Simulation summary

crystal  functional  remark  thermodynamic threshold energy at 0 K [eV]
the gas-phase dissociative electron attachment e⁻ + CHFClBr → CHFCl⁻ + Br  CCSD(T)//ωB97X-D3(BJ)  not checked against measurements  1.58